Compound & Case & Functional & Result \\
\hline
intermediate of the gas-phase ligand exchange Al(CH3CH(CH3)O)(CH3)2 + BH3 → AlH(CH3CH(CH3)O)(CH3) + BH2CH3 & singlet, with both the old and the new bonds & ωB97X-D3(BJ) & B–C distance (bond formed in the reaction) 1.70 angstrom; MBO of the B–C bond that forms in the reaction 0.82 \\
gaseous B(CH2tBu)Cl2⁺ & doublet, cation of: dichloro(neopentyl)borane & ωB97X-D3(BJ) & distance from central B to ligand C 1.704 angstrom; distance from central B to ligand Cl 1.702 angstrom; C-B-Cl bond angle 116 deg; Cl–B–Cl valence angle 127 deg \\
gaseous BMeI & name: iodo(methyl)boron & ωB97X-D3(BJ) & B–C distance 1.549 angstrom; B–I distance 2.099 angstrom; C-B-I bond angle 126 deg \\
transition state of the gas-phase ligand exchange Mo(CH2CHCH2)Cp(CO)2 + BH3 → MoHCp(CO)2 + BH2CH2CHCH2 & singlet path, step 1 of 2 & ωB97X-D3(BJ) & B–C distance (bond formed in the reaction) 1.82 angstrom; MBO of the B–C bond that forms in the reaction 0.63 \\
the product complex of the gas-phase ligand exchange Al(C2H5)3 + BH3 → AlH(C2H5)2 + BH2CH2CH3 & singlet & ωB97X-D3(BJ) & B–C distance (bond formed in the reaction) 1.60 angstrom; MBO of the B–C bond that forms in the reaction 1.11 \\
the transition state of the gas-phase ligand exchange Rh(CH2CHCH2)3 + BH3 → RhH(CH2CHCH2)2 + BH2CH2CHCH2 & singlet path, step 1 of 2 & ωB97X-D3(BJ) & B–C distance (bond formed in the reaction) 2.01 angstrom; MBO of the B–C bond that forms in the reaction 0.49 \\
gaseous [BMe2(SH)]2 & - & PBE0-D3(BJ) & R(B-C), central atom-ligand 1.590 angstrom; R(B-S), central atom-ligand 2.005 angstrom; q$_{IAO}$ of the central B 0.07 e; q$_{Bader}$(B), central atom 1.82 e; M···M distance (M = central atom) 2.666 angstrom \\
transition state for the gas-phase ligand-exchange reaction Ir(CH$_{2}$CHCH$_{2}$)(CO)$_{3}$ + BH$_{3}$ → IrH(CO)$_{3}$ + BH$_{2}$CH$_{2}$CHCH$_{2}$ & singlet path & ωB97X-D3(BJ) & distance between the B and C atoms of the bond being made 2.75 angstrom; Mayer bond order of the developing boron–carbon bond 0.08 \\
gaseous BMe2(NSi2H6) & name: (disilylamino)dimethylborane & ωB97X-D3(BJ) & distance from central B to ligand C 1.585 angstrom; B–N distance 1.437 angstrom; C–B–C valence angle 118 deg; C-B-N bond angle 121 deg \\
encounter complex for gas-phase conversion of Ta(CH$_{3}$)$_{3}$Cl$_{2}$ and BH$_{3}$ into TaH(CH$_{3}$)$_{2}$Cl$_{2}$ and BH$_{2}$CH$_{3}$ by ligand exchange & singlet & ωB97X-D3(BJ) & B–C distance (bond formed in the reaction) 3.15 angstrom; MBO of the B–C bond that forms in the reaction 0.00 \\
reactant complex of the gas-phase ligand exchange Al(CH3CH(CH3)O)(CH3)2 + BH3 → AlH(CH3CH(CH3)O)(CH3) + BH2CH3 & singlet & ωB97X-D3(BJ) & B–C distance (bond formed in the reaction) 3.55 angstrom; MBO of the B–C bond that forms in the reaction 0.00 \\
gaseous BMe(AsH3)⁺ & doublet, cation of: (arsine)(methyl)boron & ωB97X-D3(BJ) & B–C distance 1.515 angstrom; B–As distance 2.045 angstrom; As-B-C bond angle 131 deg \\
gaseous [BMe2(SMe)]2 & - & PBE0-D3(BJ) & R(B-C), central atom-ligand 1.590 angstrom; R(B-S), central atom-ligand 1.995 angstrom; q$_{IAO}$ of the central B 0.03 e; q$_{Bader}$(B), central atom 1.81 e; M···M distance (M = central atom) 2.665 angstrom \\
gaseous B(vinyl)Cl2⁻ & doublet, anion of: dichloro(vinyl)borane & ωB97X-D3(BJ) & distance from central B to ligand C 1.475 angstrom; shortest centre–ligand B–Cl bond distance 1.824 angstrom; maximum centre-to-ligand B–Cl distance 1.831 angstrom; C-B-Cl bond angle 123 deg; Cl–B–Cl valence angle 114 deg \\